Calculations on chlorine incorporated on the oxygen sublattice neighboring tantalum incorporated on the zirconium sublattice in monoclinic zirconium dioxide (charge +1, spin 1/2, on the O site with 3 Zr at a mean 2.09 Å, about C1 symmetry, nucleus: Zr with 7 O at 2.04 to 2.32 Å, 4.0 Å from the atom with the most spin) with PBEsol on HSE06 geometries (remark: hardly checked against measurements for such a metal; the isotropic part is numerically unsure by about 3 MHz; the isotropic part lacks core polarization) yield an isotropic ⁹¹Zr hyperfine coupling a of 6.50 MHz.
With optB88-vdW//rev-vdW-DF2, we obtain for the reaction AlH2(acac)* → AlH(acac)* + H* on Al/Cu-terminated η2-CuAl(001) (axes b < c < a) (acac: acetylacetonate) (remark: this method puts whole depositions too far uphill) a reaction energy (each species adsorbed separately) of 0.05 eV.
With HSE06 ΔSCF on r²SCAN geometries, we obtain for an O atom (neighbours Zn at 1.91 Å (which has 4 O), Zn at 1.92 Å (4 O), In at 2.09 Å (6 O)) in non-crystalline In-Zn oxide of metal composition In:Zn = 1:3 (defect-free, quenched sample 6) (remark: not checked against measurements; a learned potential made the glass) a core-level O 1s binding-energy shift (relative to its element's mean in the defect-free film) of -0.27 eV.
With r²SCAN+rVV10, we obtain for the band of the symmetric C-H stretch of CH3 bonded to C (2 modes per cell) at the reacting site after the step O-AlMe(OiPr)* + H2O → O-Al(OH)(OiPr)* + CH4 (earlier: AlMe2(OiPr) monomer binds at O-H and loses Me as CH4) on amorphous InGaZnO4 with 6.9 OH per nm² (1.2 nm² cell) (remark: such values missed their lab check in r2SCAN+rVV10; one small patch, and a learned potential made the glass; the product may have lower forms) a harmonic wavenumber of the band's lowest mode of 2997 cm-1, a harmonic wavenumber of the band's highest mode of 3019 cm-1, a harmonic wavenumber (as seen by a field normal to the surface) of 3018 cm-1 and a harmonic wavenumber (as seen by a field parallel to the surface) of 3003 cm-1.
With r2SCAN meta-GGA, we obtain for interstitial N in W2C (P-31m) (another low site, N takes a site of C and pushes that atom out, N next to 6 W and 1 C, host C displaced off the lattice sites, 0.23 Å from the nearest ideal C site) a vibrational energy ħω of N in the fixed host (lowest of three modes) of 59 meV, a vibrational energy ħω of N in the fixed host (middle of three modes) of 65 meV and a vibrational energy ħω of N in the fixed host (highest of three modes) of 65 meV.
With DFT (PBEsol), we obtain for the band of the antisymmetric deformation of CH3 bonded to Si (6 modes per cell) at the reacting site before the step O-SiMe3* + ZnEt2 → O-ZnEt* + SiMe3Et (earlier: SiMe3(NMe2) binds at O-H and loses NMe2 as HNMe2) on α-cristobalite SiO2(101) with a single-silanol density of 4.9 nm⁻² (1.6 nm² cell) (remark: such values missed their lab check in r2SCAN+rVV10) a harmonic wavenumber (intensity-weighted mean) of 1388 cm-1.
With PBE0-D3(BJ)//ωB97X-D3(BJ), we obtain for the gas-phase protolysis WH2Cp2 + CH3SH → WH(CH3S)Cp2 + H2 (remark: the same calculation in ωB97M-V missed its lab check on activation energies) an activation enthalpy at 298 K (from separated reactants, singlet path) of 196.6 kJ/mol.
With transition-state theory with Eckart tunneling on ωB97M-V//ωB97X-D3(BJ), we obtain for the gas-phase ligand exchange WH2Cp2 + Al(C2H5)3 → WH(C2H5)Cp2 + AlH(C2H5)2 (remark: not checked against measurements) a log10 of the reaction probability per collision (100 °C, high-pressure limit) of -28.0, a log10 of the reaction probability per collision (200 °C, high-pressure limit) of -23.6, a log10 of the reaction probability per collision (300 °C, high-pressure limit) of -20.6 and a log10 of the reaction probability per collision (400 °C, high-pressure limit) of -18.5.
With r²SCAN+rVV10, we obtain for a freestanding Hf0.5Zr0.5O2 membrane with (211) faces and 5 cation layers, derived from the antipolar orthorhombic Pbca polymorph (indexed on a 10.0 × 5.2 × 5.1 Å cell, Hf and Zr in alternate planes, at -3% biaxial strain, bare) (remark: not checked against measurements) a surface energy (mean of both faces, relative to the equally strained crystal) of 1.4 J/m2, an energy relative to the bulk monoclinic (P21/c) phase without strain of 477.0 meV per cation, an energy of the equally strained crystal that it was cut from relative to the bulk monoclinic (P21/c) phase without strain of 108.2 meV per cation and a magnitude of the difference between its faces' vacuum levels of 0.67 eV.
Calculations on adsorbed Hf(CH3) reacting with adsorbed H to give adsorbed Hf and adsorbed CH4 on Si-terminated HfSi(210) (axes b < c < a) with r²SCAN+rVV10//rev-vdW-DF2 (remark: this method puts whole depositions too far uphill) yield a reaction energy (each species adsorbed separately) of 0.63 eV.
Calculations on a Pd monomer on Cu(100) with r²SCAN+rVV10 yield a distance to the nearest Cu atom (at its lowest site) of 2.47 Å, a height above the clean surface's outermost atom (at its lowest site) of 1.68 Å, a Bader charge (at its lowest site) of -0.28 e and a magnitude of its Hirshfeld spin moment (at its lowest site) of 0.00 μB.
Calculations on the gas-phase dissociation NiF(iPr-amd)⁺ → Ni(iPr-amd) + F⁺ (iPr-amd: N,N'-diisopropylacetamidinato) with ωB97M-V//ωB97X-D3(BJ) (remark: not checked against measurements; a ground state's spin is unsure) yield a dissociation energy at 0 K of 14.86 eV.
Calculations on zinc incorporated on the gallium sublattice neighboring zirconium incorporated on the gallium sublattice in β-gallium(III) oxide (charge +1, spin 1/2, on the Ga site with 4 O at a mean 1.84 Å and the Ga site with 6 O at a mean 2.00 Å, about C1 symmetry, nucleus: Zr with 6 O at 1.97 to 2.21 Å, part of the defect, 4.67 Å from the atom with the most spin) with r²SCAN on HSE06 geometries yield a quadrupole coupling eQVzz/h of ⁹¹Zr of -42.7 MHz and a net spin on the atom (in its Voronoi cell) of 0.000 electrons.
With ωB97M-V/SMD//B3LYP-D4 with no outer waters, we obtain for [Fe(C6H15NO3)(H2O)5]3+ in water (octahedral, sextet, ligand bound by 1 alcohol O, protonated at alcohol O ×2 and amine N; ligand, in any protonation state: triethanolamine) a Wiberg bond order from Fe to the ligand's alcohol O of 0.73, a lowest Wiberg bond order from Fe to water of 0.16 and a highest Wiberg bond order from Fe to water of 0.25.
With LAK with a full core hole on r²SCAN geometries, we obtain for an O atom (neighbours Zn at 1.99 Å (which has 4 O), In at 2.09 Å (6 O), In at 2.11 Å (4 O), In at 2.22 Å (6 O); 3.51 Å from the defect) at an O vacancy (charge 0; the missing O was bonded to 3 In; nearest metals In at 1.7 Å, In at 2.1 Å, In at 3.4 Å, In at 3.6 Å and In at 3.8 Å) in non-crystalline In-Zn oxide of metal composition In:Zn = 2:1 (1 eV broadening, energy scale calibrated to ZnO's measured peak) (remark: such values missed their lab check; a learned potential made the glass; it may ionize in a larger cell) an onset of the O K-edge absorption (where the cross-section reaches 0.25 Mb) of 532.21 eV, a centroid of the O K-edge absorption (over 528 to 548 eV) of 538.60 eV, a peak energy of the O K-edge absorption (1st of 3 peaks) of 535.5 eV, a peak energy of the O K-edge absorption (2nd of 3 peaks) of 539.5 eV and a peak energy of the O K-edge absorption (3rd of 3 peaks) of 541.8 eV.
Calculations on an O vacancy with added N near the interface of monoclinic HfO2(001) on amorphous SiO2 (2.5 Å into the monoclinic HfO2 from interface 1) with HSE06 hybrid DFT (remark: one site in one model; not checked against measurements) yield a passivation reaction energy (negative if exothermic) exchanging atoms with N2 molecules (Fermi level at mid-gap of monoclinic HfO2) of -0.55 eV and a passivation reaction energy (negative if exothermic) from NH3, releasing 3/2 H2 (Fermi level at mid-gap of monoclinic HfO2) of 0.56 eV.
With B3LYP-D4/C-PCM, we obtain for the first TS of Si-O cleavage (SiGe cluster model SiH(GeH3)2-OH, etching species F⁻, aqueous) (3 further explicit waters, etchant at 1 mol/L, associative path; at this point: Si-F forms) a Si-O distance (bond to the leaving group) of 1.683 Å, a magnitude of the imaginary frequency of 117 cm-1, a Si-F distance (forming bond) of 2.154 Å and an angle between the forming bond and the bond to the leaving group of 82 degrees.
Calculations on thermal ALD of Al3Sc on Al/Sc-terminated Al3Sc(111) from ScI3, then AlH(CH3)2 (doses: 10 Pa for 2 s then 100 Pa for 10 s, with 5 s purges) with a mean-field microkinetic model on rev-vdW-DF2 (worse than guessing on published processes) (remark: this model missed its lab check; saturation is unsure, as dense layers rebuild the surface; by-products leave only because the model's crowding weakens their binding; the cycles deposit an excess of the co-reactant's metal, with solid C favoured; the co-reactant alone keeps depositing its own metal; not yet steady; growth may be false, as a reactant would probably just condense) yield a net Al growth per cycle (200 °C) of 670 atoms/nm² and a net Sc growth per cycle (200 °C) of 0.13 atoms/nm².
Calculations on a Zn atom (bonded to 4 O at 1.88 to 2.09 Å) in non-crystalline Ga-Zn oxide of metal composition Ga:Zn = 2:1 (defect-free, quenched sample 8) with HSE06 on r²SCAN geometries (remark: such values missed their lab check; a learned potential made the glass) yield a quadrupole coupling C_Q of ⁶⁷Zn of 23.0 MHz.
Calculations on Pd migration by the interstitial mechanism in ZrN (Fm-3m) with r2SCAN meta-GGA yield a Bader charge of Pd (in the lowest state) of -1.22 e, a magnetic moment of Pd (in the lowest state) of 0 μB, a relaxation volume (in the lowest state) of 25.3 Å³, a shortest Pd-N distance (in the lowest state) of 2.02 Å and a shortest Pd-Zr distance (in the lowest state) of 2.44 Å.
Calculations on a Ga atom (bonded to 4 O; 2.82 Å from the defect) at interstitial H (charge -1; as H on metal; nearest metals Zn at 1.7 Å, Ga at 1.8 Å, Zn at 2.6 Å, Ga at 2.7 Å and Zn at 2.7 Å) in amorphous Ga-Zn oxide (Ga:Zn = 1:1) with LAK on r²SCAN geometries (remark: such values missed their lab check; a learned potential made the glass; usually not the lowest form at this charge) yield a quadrupole coupling C_Q of ⁷¹Ga of -22.4 MHz.
Calculations on the gas-phase dissociative electron attachment e⁻ + SnMe2(OMe)2 → SnMe(OMe)2⁻ + CH3 with CCSD(T)//ωB97X-D3(BJ) (remark: not checked against measurements) yield a thermochemical threshold energy at 0 K of 0.46 eV.
With PBE0-D3(BJ)/SMD//B3LYP-D4, we obtain for the aqueous cleavage of the Si-N bond of Si(NH2)3-NH2 (a cluster model of silicon nitride) by HF (1 further explicit water, etchant at 1 mol/L, associative path) (remark: this method missed its lab check; the change with temperature is unreliable; ωB97M-V's Si-N barriers are far below those from measured etch rates) a log10 of the Eyring rate per bond in s⁻¹ (80 °C, 1 mol/L of etchant) of 9.3.
With BEEF-vdW on rev-vdW-DF2 geometries, we obtain for an ordered monolayer of the carboxylic acid C5H10O2 (R-COOH → RCOO* + ½ H2, R = butyl) on bare θ-TaN(0001), ending in Ta (4.48 molecules per nm², 1 per cell) (remark: not checked against measurements) a work function of the uncoated surface of 5.26 eV.